First-principles data

## a-In-Zn-O (cation ratio In:Zn = 1:3), nearest metal to an H on metal at an O vacancy holding two H (charge 0)
HSE06 on r²SCAN geometries results
remark: such values missed their lab check; a learned potential made the glass; some sites include a lasting rearrangement of the glass
mean abs(C_Q) of ⁶⁷Zn for 11 sites with Zn as that atom: 18.2 MHz
lower end of the range of ⁶⁷Zn C_Q magnitudes across 11 sites occupied by zinc: 8.5 MHz
greatest magnitude of C_Q = e²qQ/h for ⁶⁷Zn among 11 sites where the species is Zn: 30.8 MHz
1σ dispersion in the magnitude of C_Q (e²qQ/h) for ⁶⁷Zn over 11 zinc sites: 5.8 MHz

## amorphous InGaZnO4 of low density (5.53 g/cm³), metal with a share of the trapped electrons at an O vacancy holding one H (charge -1; with two electrons trapped on metals)
LAK on r²SCAN geometries results
remark: such values missed their lab check; a learned potential made the glass; some sites may ionize in a larger cell; some sites aren't minima in HSE06; some sites include a lasting rearrangement of the glass; most sites are probably less stable than at charge +1
mean abs(C_Q) of ⁶⁷Zn for 12 sites with Zn as that atom: 33.0 MHz
lower end of the range of ⁶⁷Zn C_Q magnitudes across 12 sites occupied by zinc: 18.2 MHz
greatest magnitude of C_Q = e²qQ/h for ⁶⁷Zn among 12 sites where the species is Zn: 50.6 MHz
1σ dispersion in the magnitude of C_Q (e²qQ/h) for ⁶⁷Zn over 12 zinc sites: 10.2 MHz

## amorphous Ga-Zn oxide (Ga:Zn = 1:1), metal with a share of the trapped electrons at an O vacancy (charge 0)
HSE06 on r²SCAN geometries results
remark: such values missed their lab check; a learned potential made the glass; some sites include a lasting rearrangement of the glass
mean abs(C_Q) of ⁶⁷Zn for 21 sites with Zn as that atom: 27.4 MHz
lower end of the range of ⁶⁷Zn C_Q magnitudes across 21 sites occupied by zinc: 15.0 MHz
greatest magnitude of C_Q = e²qQ/h for ⁶⁷Zn among 21 sites where the species is Zn: 56.1 MHz
1σ dispersion in the magnitude of C_Q (e²qQ/h) for ⁶⁷Zn over 21 zinc sites: 10.5 MHz
mean ⁶⁷Zn abs(C_Q), 5 sites bonded to 2 O: 42.1 MHz
mean ⁶⁷Zn abs(C_Q), 16 sites bonded to 3 O: 22.8 MHz

## amorphous In-Zn oxide (In:Zn = 5:1), metal atom (of those within 4 Å) whose 1s level changes most at interstitial H (charge +1)
LAK on r²SCAN geometries results
remark: such values missed their lab check; a learned potential made the glass; some sites include a lasting rearrangement of the glass
mean abs(C_Q) of ⁶⁷Zn for 7 sites with Zn as that atom: 26.8 MHz
lower end of the range of ⁶⁷Zn C_Q magnitudes across 7 sites occupied by zinc: 16.9 MHz
greatest magnitude of C_Q = e²qQ/h for ⁶⁷Zn among 7 sites where the species is Zn: 56.2 MHz
1σ dispersion in the magnitude of C_Q (e²qQ/h) for ⁶⁷Zn over 7 zinc sites: 15.0 MHz

## amorphous In-Ga-Zn oxide (In:Ga:Zn = 1:2:1), metal atom (of those within 4 Å) whose 1s level changes most at interstitial H (charge +1)
HSE06 on r²SCAN geometries results
remark: such values missed their lab check; a learned potential made the glass; some sites include a lasting rearrangement of the glass
mean abs(C_Q) of ⁶⁷Zn for 13 sites with Zn as that atom: 27.6 MHz
lower end of the range of ⁶⁷Zn C_Q magnitudes across 13 sites occupied by zinc: 19.1 MHz
greatest magnitude of C_Q = e²qQ/h for ⁶⁷Zn among 13 sites where the species is Zn: 54.6 MHz
1σ dispersion in the magnitude of C_Q (e²qQ/h) for ⁶⁷Zn over 13 zinc sites: 10.0 MHz
magnitude of the ⁷¹Ga quadrupole coupling constant C_Q, averaged over 9 sites where the metal is Ga: 18.8 MHz
smallest magnitude of the ⁷¹Ga quadrupole coupling constant C_Q over 9 sites where the metal is Ga: 12.2 MHz

## amorphous oxide with a metal composition of In:Ga:Zn = 3:1:1, nearest metal to an H on metal at interstitial H (charge -1)
LAK on r²SCAN geometries results
remark: such values missed their lab check; a learned potential made the glass; some sites include a lasting rearrangement of the glass; most sites probably have a lower form
mean abs(C_Q) of ⁶⁷Zn for 11 sites with Zn as that atom: 16.6 MHz
lower end of the range of ⁶⁷Zn C_Q magnitudes across 11 sites occupied by zinc: 9.6 MHz
greatest magnitude of C_Q = e²qQ/h for ⁶⁷Zn among 11 sites where the species is Zn: 24.2 MHz
1σ dispersion in the magnitude of C_Q (e²qQ/h) for ⁶⁷Zn over 11 zinc sites: 4.9 MHz
mean ⁶⁷Zn abs(C_Q), 7 sites bonded to 3 O and 1 H: 16.0 MHz
mean ⁶⁷Zn abs(C_Q), 4 sites bonded to 4 O and 1 H: 17.7 MHz

## amorphous oxide with a metal composition of In:Ga:Zn = 2:1:2, metal atom (of those within 4 Å) whose 1s level changes most at an O vacancy (charge +2)
r2SCAN results
remark: such values missed their lab check; a learned potential made the glass; some sites include a lasting rearrangement of the glass
mean abs(C_Q) of ⁶⁷Zn for 12 sites with Zn as that atom: 29.2 MHz
lower end of the range of ⁶⁷Zn C_Q magnitudes across 12 sites occupied by zinc: 17.6 MHz
greatest magnitude of C_Q = e²qQ/h for ⁶⁷Zn among 12 sites where the species is Zn: 52.2 MHz
1σ dispersion in the magnitude of C_Q (e²qQ/h) for ⁶⁷Zn over 12 zinc sites: 13.5 MHz
mean ⁶⁷Zn abs(C_Q), 3 sites bonded to 3 O: 50.7 MHz
mean ⁶⁷Zn abs(C_Q), 9 sites bonded to 4 O: 22.0 MHz

## amorphous oxide with a metal composition of In:Ga:Zn = 1:3:2, nearest metal to an H on metal at an O vacancy holding one H (charge -1; with two electrons trapped on metals)
LAK on r²SCAN geometries results
remark: such values missed their lab check; a learned potential made the glass; some sites may ionize in a larger cell; some sites aren't minima in HSE06; some sites include a lasting rearrangement of the glass; most sites are probably less stable than at charge +1
mean abs(C_Q) of ⁶⁷Zn for 9 sites with Zn as that atom: 26.3 MHz
lower end of the range of ⁶⁷Zn C_Q magnitudes across 9 sites occupied by zinc: 11.7 MHz
greatest magnitude of C_Q = e²qQ/h for ⁶⁷Zn among 9 sites where the species is Zn: 40.0 MHz
1σ dispersion in the magnitude of C_Q (e²qQ/h) for ⁶⁷Zn over 9 zinc sites: 7.9 MHz

## a-In-Zn-O (cation ratio In:Zn = 1:5), nearest metal to an H on metal at an O vacancy holding one H (charge -1; with two electrons trapped on metals)
r2SCAN results
remark: such values missed their lab check; a learned potential made the glass; most sites may ionize in a larger cell; some sites include a lasting rearrangement of the glass; most sites are probably less stable than at charge +1
mean abs(C_Q) of ⁶⁷Zn for 16 sites with Zn as that atom: 17.4 MHz
lower end of the range of ⁶⁷Zn C_Q magnitudes across 16 sites occupied by zinc: 8.6 MHz
greatest magnitude of C_Q = e²qQ/h for ⁶⁷Zn among 16 sites where the species is Zn: 36.0 MHz
1σ dispersion in the magnitude of C_Q (e²qQ/h) for ⁶⁷Zn over 16 zinc sites: 8.3 MHz

## amorphous In-Zn oxide (In:Zn = 1:2), nearest metal to an H on metal at an O vacancy holding one H (charge -1; with two electrons trapped on metals)
HSE06 on r²SCAN geometries results
remark: such values missed their lab check; a learned potential made the glass; most sites may ionize in a larger cell; some sites include a lasting rearrangement of the glass; most sites are probably less stable than at charge +1
mean abs(C_Q) of ⁶⁷Zn for 23 sites with Zn as that atom: 16.9 MHz
lower end of the range of ⁶⁷Zn C_Q magnitudes across 23 sites occupied by zinc: 8.9 MHz
greatest magnitude of C_Q = e²qQ/h for ⁶⁷Zn among 23 sites where the species is Zn: 24.6 MHz
1σ dispersion in the magnitude of C_Q (e²qQ/h) for ⁶⁷Zn over 23 zinc sites: 4.2 MHz
mean ⁶⁷Zn abs(C_Q), 17 sites bonded to 3 O and 1 H: 17.8 MHz
mean ⁶⁷Zn abs(C_Q), 6 sites bonded to 4 O and 1 H: 14.1 MHz